Simulation summary

In₄PdZn (P4/mmm) was studied in PBEsol, where its lowest zone-center optical phonon frequency (negative if imaginary) equals 72.54 cm-1, its ρ_ab (phonon-limited, 300 K) equals 7.813 μΩ cm, its e-ph resistivity at 300 K (I ∥ c) equals 8.268 μΩ cm, its e-ph coupling constant equals 0.368 and its electron mean free path at 300 K equals 14.70 nm. Within LDA, Li2YGaTe4 (I-4) (remark: doubtful) is found to have a m_h* (harmonic average over directions) of 2.150 m₀.